Simulation summary

HfN(100), Hf/N-terminated: cyclo[CCHCHCHCH]* → cyclo[CCCHCHCH]* + H* by rev-vdW-DF2 (remark: this method missed its lab check) => barrier height from the adsorbed reactant to the transition state 1.73 eV
adsorbed CH3CCHCCH3 → adsorbed CH3CCHCCH2 + adsorbed H on θ-CuAl2(101) with Al/Cu termination by r²SCAN+rVV10//rev-vdW-DF2 (remark: the same calculation in rev-vdW-DF2 missed its lab check; the surface itself rearranges) => barrier height from the adsorbed reactant to the transition state 0.85 eV
the reaction CF* → C* + F* on Ru(0001) precovered with 3.9 CN per nm², 1.02 nm² cell by RPBE//rev-vdW-DF2 => barrier height from the adsorbed reactant to the transition state 1.34 eV, ETS − E(separately adsorbed products) 1.01 eV, ETS(covered) − ETS(clean), both relative to the gas phase 0.58 eV
the reaction SiHCl3* → SiHCl2* + Cl* on Si-terminated NiSi2(111) precovered with 5.2 CH2CHCH2 per nm², 1.15 nm² cell by optB88-vdW//rev-vdW-DF2 (remark: the same calculation in rev-vdW-DF2 missed its lab check on clean surfaces' barriers; the surface itself rearranges; the layer has a lower arrangement that the search missed; the search may have missed a lower arrangement of the layer; the barrier may be too low, as DFT didn't follow the whole path) => barrier height from the adsorbed reactant to the transition state 2.04 eV, ETS − E(separately adsorbed products) 1.89 eV
SiICH3* → SiCH3* + I* on Si/Ti-terminated Ti5Si3(0001) by RPBE//rev-vdW-DF2 (remark: the program warned about an electronic state; the saddle is mainly another motion than the bond's breaking) => barrier height from the adsorbed reactant to the transition state 0.51 eV
decomposition of (CH3)2NNH2* into CH3N(CH2)NH2* and H* over Rh(111) with MeCp preadsorbed at 1.9 × 10¹⁴ cm⁻², surface cell area 1.57 nm² by RPBE//rev-vdW-DF2 (remark: the reactant is unbound in this method, so this means little) => barrier height from the adsorbed reactant to the transition state 0.90 eV
the reaction CCCH2CHC(O)O* → CCCH2CC(O)O* + H* on Ir(100) by optB88-vdW//rev-vdW-DF2 (remark: the same calculation in rev-vdW-DF2 missed its lab check) => barrier height from the adsorbed reactant to the transition state 0.59 eV
dissociation of adsorbed NHN into adsorbed N2 and H on Pt(111) by RPBE//rev-vdW-DF2 (remark: the saddle is mainly another motion than the bond's breaking) => barrier height from the adsorbed reactant to the transition state 0.59 eV
the reaction Ni(iPr-dad)2* → Ni(CH3CH(CH3)NCHCHNC(CH3)CH3)(iPr-dad)* + H* on Al/Ni-terminated NiAl(110) precovered with 1.8 CH3CH(CH2)CH3 per nm², 1.64 nm² cell, iPr-dad: 1,4-diisopropyl-1,4-diazabutadiene by rev-vdW-DF2 (remark: this method missed its lab check on clean surfaces' barriers) => barrier height from the adsorbed reactant to the transition state 0.84 eV, ETS(covered) − ETS(clean), both relative to the gas phase 0.20 eV
reaction Al(N(CH3)2)3I* → Al(N(CH3)2)2I* + N(CH3)2* on Al-terminated D023-ZrAl3(110) by rev-vdW-DF2 (remark: this method missed its lab check) => barrier height from the adsorbed reactant to the transition state 0.31 eV
the reaction MoCp(CO)2(NO)* → MoCp(CO)2* + NO* on Mo(110) precovered with 9.1 NH per nm², 1.75 nm² cell by RPBE//rev-vdW-DF2 (remark: the layer has a lower arrangement that the search missed; the layer rearranges into a higher form than its reference, and a lower one may exist) => barrier height from the adsorbed reactant to the transition state 0.93 eV, TS energy vs. gas-phase reactant -1.24 eV, ETS(covered) − ETS(clean), both relative to the gas phase 1.72 eV
reaction cyclo[C(CH2)CCHCHCH]* → cyclo[CCCHCHCH]* + CH2* on Si-terminated ZrSi2(021) (axes c < a < b) by rev-vdW-DF2 (remark: this method missed its lab check; the barrier may be far too high, as the path may not begin at the reactant's lowest pose) => barrier height from the adsorbed reactant to the transition state 1.43 eV
SiH3CH3* → CH3* + SiH3* over NiSi(111) terminated by Ni and Si, acac precoverage 1.9 nm⁻², 1.54 nm² cell, acac: acetylacetonate by rev-vdW-DF2 (remark: this method missed its lab check on clean surfaces' barriers; only an estimate, as no saddle converged) => barrier height from the adsorbed reactant to the transition state 1.55 eV, ETS − E(separately adsorbed products) 2.45 eV, TS energy vs. gas-phase reactant 1.15 eV
reaction AlCl3* → AlCl2* + Cl* on Al-terminated RuAl(100) precovered with 1.9 tmm per nm², 1.07 nm² cell, tmm: trimethylenemethane by optB88-vdW//rev-vdW-DF2 (remark: the same calculation in rev-vdW-DF2 missed its lab check on clean surfaces' barriers; the saddle has no imaginary mode on a rigid slab; the saddle is mainly another motion than the bond's breaking) => barrier height from the adsorbed reactant to the transition state 1.08 eV, TS energy vs. gas-phase reactant -1.56 eV
reaction Ti(N(CH3)2)3(Cp)* → Ti(CH3NCH2)(N(CH3)2)2(Cp)* + H* on Si-terminated C54-TiSi2(111) precovered with 8.8 Si per nm², surface cell area 1.82 nm² by RPBE//rev-vdW-DF2 (remark: the barrier may be too high, as the path starts above the reactants' lowest state; the search may have missed a lower arrangement of the layer; the reactant is unbound in this method, so this means little) => barrier height from the adsorbed reactant to the transition state 0.88 eV
the reaction CHOH* → COH* + H* on Al/Cu-terminated η2-CuAl(001) (axes b < c < a) by RPBE//rev-vdW-DF2 => barrier height from the adsorbed reactant to the transition state 1.48 eV
reaction Al(N(CH3)2)(Me-amd)* → Al(N(CH3)2)* + Me-amd* on Al-terminated Ni2Al3(10-11), Me-amd: N,N'-dimethylacetamidinate by RPBE//rev-vdW-DF2 => barrier height from the adsorbed reactant to the transition state 0.53 eV
decomposition of surface-bound SiH2I2 to surface-bound SiH2I and I on Si-terminated TaSi2(10-12) bearing an I precoverage of 6.5 per nm², surface cell area 1.53 nm² by optB88-vdW//rev-vdW-DF2 (remark: the same calculation in rev-vdW-DF2 missed its lab check on clean surfaces' barriers; the surface itself rearranges; an adsorbed state may be short-lived; it may split as it lands; the barrier may be far too high, as the path may not begin at the reactant's lowest pose; the layer rearranges into a higher form than its reference, and a lower one may exist; the search may have missed a lower arrangement of the layer) => barrier height from the adsorbed reactant to the transition state 2.41 eV
reaction Ti(HN(CH3)2)(N(CH3)2)2CpN* → Ti(N(CH3)2)2CpN* + HN(CH3)2* on N/Ti-terminated TiN(100) by RPBE//rev-vdW-DF2 (remark: only an estimate, as no saddle converged) => barrier height from the adsorbed reactant to the transition state 0.19 eV
SiHCl3* → SiHCl2* + Cl* step on Si-terminated NbSi2(10-12) at a CH3O precoverage of 3.9 nm⁻², surface cell area 1.53 nm² by RPBE//rev-vdW-DF2 (remark: it may split as it lands; the path may rise further; only an estimate, as no saddle converged; the reactant is unbound in this method, so this means little) => barrier height from the adsorbed reactant to the transition state 0.65 eV
splitting of surface-bound SiH2Cl2 into adsorbed SiHCl2 and one hydrogen adatom on the silicon-terminated (112) face of tetragonal WSi2 precovered with 14.5 fluorine atoms per square nanometer, surface cell area 1.24 nm² by rev-vdW-DF2 (remark: this method missed its lab check on clean surfaces' barriers; the surface itself rearranges; the layer rearranges into a lower form than its reference; the layer has a lower arrangement that the search missed; counts from the reactant's rearranged layer; may include a further rebuilding of the surface) => barrier height from the adsorbed reactant to the transition state 1.35 eV
the reaction CH3CHCH2* → CH2CHCH2* + H* on Si-terminated IrSi(011) (axes b < a < c) precovered with 5.1 Cl per nm², 1.57 nm² cell by optB88-vdW//rev-vdW-DF2 (remark: the same calculation in rev-vdW-DF2 missed its lab check on clean surfaces' barriers; the layer rearranges into a higher form than its reference, and a lower one may exist) => barrier height from the adsorbed reactant to the transition state 0.48 eV, ETS − E(separately adsorbed products) 0.50 eV, ETS(covered) − ETS(clean), both relative to the gas phase 0.41 eV
reaction Al(C2H5)3* → Al(C2H5)2* + C2H5* on the Al/Sc termination of Al3Sc(111) precovered by I at 5.2 per nm², surface cell area 1.16 nm² by r²SCAN+rVV10//rev-vdW-DF2 (remark: the same calculation in rev-vdW-DF2 missed its lab check on clean surfaces' barriers; the saddle has no imaginary mode on a rigid slab) => barrier height from the adsorbed reactant to the transition state 0.44 eV
surface reaction Rh(CH2CHCH2)(CO)2(ads) → Rh(CH2CHCH)(CO)2(ads) + H(ads) on Al/Rh-terminated RhAl(110) initially covered with C2H5 at 4.0 per nm², surface cell area 1.01 nm² by optB88-vdW//rev-vdW-DF2 (remark: the same calculation in rev-vdW-DF2 missed its lab check on clean surfaces' barriers; the layer rearranges into a higher form than its reference, and a lower one may exist; the barrier may be too high, as the path starts above the reactants' lowest state) => barrier height from the adsorbed reactant to the transition state 1.61 eV